Calculated properties

crystal & symmetry & case & theory & work function Φ [eV] \\
\hline
La$_3$In$_2$Ga & P-3m1, trigonal & (10-10) facet, film thickness 18.8 Å & PBEsol & 3.1 \\
Ti$_3$Ru & Immm, orthorhombic & (0 1 0) facet, film thickness 6.7 Å & HSE06 & 4.6 \\